Calculations on Mo substituting for W (MoW) in WAl₅ (C2/c, No. 15) (on 1 of 6 sublattice sites) with DFT-PBEsol yield a density of states within about 0.4 eV of the Fermi level of 0.265 states/eV per atom.
Calculations on Au substituting for Nb in C15 NbCr2 (Fd-3m) (1 in 8) with DFT-r2SCAN yield a density of states within about 0.4 eV of the Fermi level of 0.896 states/eV per atom.
Calculations on a neutral Rh-on-Nb antisite (RhNb) in NbRhPtPd (I4̄m2, No. 119) (32-atom supercell) with r2SCAN+SOC yield a density of states within about 0.4 eV of the Fermi level of 0.732 states/eV per atom.
Calculations on TaNb2WS8 (P-6m2) with MS0 yield a density of states within about 0.4 eV of the Fermi level of 0.505 states/eV per atom.
Calculations on Mo₃ReS₆Se₂ (Pmm2, No. 25) with GFN1-xTB (tight binding) (remark: doubtful: it relaxed to a cell whose proportions differ from the given one's by over 8%) yield a density of states within about 0.4 eV of the Fermi level of 0.252 states/eV per atom.
Calculations on La₂Co₃NiSi₄ (P4̄m2, No. 115) with DFT-PBEsol yield a density of states within about 0.4 eV of the Fermi level of 0.804 states/eV per atom, a spin polarisation near the Fermi level of 0.87 % and a largest spin moment on one atom of 0.583 μB.
With DFT-PBEsol, we obtain for Fe₆ZnInN₂ (Fm3̄m, No. 225) a density of states within about 0.4 eV of the Fermi level of 0.979 states/eV per atom, a spin polarisation near the Fermi level of -18.02 % and a largest spin moment on one atom of 1.589 μB.
With DFT-PBEsol, we obtain for Sc₂Ni₆B (Fm3̄m, No. 225) (remark: doubtful: the average over energy may be far from the value at the Fermi level itself, and can even change the other way) a density of states within about 0.4 eV of the Fermi level of 0.481 states/eV per atom.
With LDA (VWN), we obtain for a neutral interstitial H atom (Hᵢ) in Zr₃Nb₂N₅ (C2/m, No. 12) (30-atom supercell) a density of states within about 0.4 eV of the Fermi level of 0.310 states/eV per atom.
Calculations on HfZr₂TiSi₈ (Amm2, No. 38) with DFT-HSE06 yield a density of states within about 0.4 eV of the Fermi level of 0.215 states/eV per atom.
With DFT-r2SCAN, we obtain for a neutral missing C atom (VC) (next to 2 Nb) in Y₂Nb₂C₃ (P1̄, No. 2) (35-atom supercell) a density of states within about 0.4 eV of the Fermi level of 0.504 states/eV per atom.
With DFT-r2SCAN, we obtain for WPt (Amm2, No. 38) a density of states within about 0.4 eV of the Fermi level of 0.550 states/eV per atom.